DFT results

ωB97X-D3(BJ) gives the product complex of the gas-phase silylation Cu(iPr-amd) + SiH4 → Cu(SiH3) + HiPr-amd (singlet; HiPr-amd: N,N'-diisopropylacetamidine, iPr-amd: N,N'-diisopropylacetamidinate) a length of the Cu–N bond that is cleaved in the reaction of 1.98 Å, a Mayer bond order (MBO) of the Cu–N bond cleaved during the reaction of 0.48, a length of the H–Si bond that is cleaved in the reaction of 6.13 Å, a Mayer bond order (MBO) of the H–Si bond cleaved during the reaction of 0.00, a distance between the Cu and Si atoms that become bonded in the reaction of 2.27 Å and a copper-silicon bond order from Mayer analysis for the bond that the reaction forms of 0.98.

ωB97X-D3(BJ) predicts that the reactant complex of the gas-phase silylation Cu(Me-amd) + Si2H6 → Cu(SiH3) + SiH3N(C(CH3)(NCH3))(CH3) (singlet; Me-amd: N,N'-dimethylacetamidinate) has a length of the Cu–N bond that is cleaved in the reaction of 1.99 Å, a Mayer bond order (MBO) of the Cu–N bond cleaved during the reaction of 1.06, a bond length d_Si–Si of the cleaving bond of 2.67 Å, a Si–Si Mayer bond order (breaking bond) of 0.40, a distance between the Cu and Si atoms that become bonded in the reaction of 2.27 Å and a copper-silicon bond order from Mayer analysis for the bond that the reaction forms of 0.67.

ωB97X-D3(BJ) predicts that the product complex of the gas-phase ligand exchange Cu(Me-amd) + SiH2Cl2 → CuCl + SiH2ClN(C(CH3)(NCH3))(CH3) (singlet; Me-amd: N,N'-dimethylacetamidinate) has a length of the Cu–N bond that is cleaved in the reaction of 1.91 Å, a Mayer bond order (MBO) of the Cu–N bond cleaved during the reaction of 0.59, a length of the Si–Cl bond that is cleaved in the reaction of 3.82 Å, a Mayer bond order (MBO) of the Si–Cl bond cleaved during the reaction of 0.03, a distance between the Cu and Cl atoms that become bonded in the reaction of 2.10 Å and a copper-chlorine bond order from Mayer analysis for the bond that the reaction forms of 0.94.

ωB97X-D3(BJ) gives the product complex of the gas-phase ligand exchange Cu(iPr-amd) + AlCl3 → CuCl + Al(iPr-amd)Cl2 (singlet; iPr-amd: N,N'-diisopropylacetamidinate) a length of the Cu–N bond that is cleaved in the reaction of 2.89 Å, a Mayer bond order (MBO) of the Cu–N bond cleaved during the reaction of 0.00, a length of the Al–Cl bond that is cleaved in the reaction of 4.62 Å, a Mayer bond order (MBO) of the Al–Cl bond cleaved during the reaction of 0.00, a distance between the Cu and Cl atoms that become bonded in the reaction of 2.12 Å and a copper-chlorine bond order from Mayer analysis for the bond that the reaction forms of 0.86.

ωB97X-D3(BJ) gives gaseous Cu(NH3)⁺ (singlet, cation of: amminecopper) a r(Cu-N) of 1.959 Å.

ωB97X-D3(BJ) predicts that the transition state of the gas-phase ligand exchange Cu(Me-amd) + BH3 → CuH + BH2N(C(CH3)(NCH3))(CH3) (singlet path, step 2 of 2; Me-amd: N,N'-dimethylacetamidinate) has a length of the Cu–N bond that is cleaved in the reaction of 1.95 Å, a Mayer bond order (MBO) of the Cu–N bond cleaved during the reaction of 0.48, a length of the B–H bond that is cleaved in the reaction of 2.30 Å, a Mayer bond order (MBO) of the B–H bond cleaved during the reaction of 0.18, a distance between the Cu and H atoms that become bonded in the reaction of 1.50 Å and a copper-hydrogen bond order from Mayer analysis for the bond that the reaction forms of 0.79.

ωB97X-D3(BJ) gives gaseous Cu(NH2)2⁻ (singlet, anion of: diamidocopper) a copper–nitrogen distance (centre to ligand) of 1.879 Å and a bond angle ∠(N–Cu–N) of 176 degrees.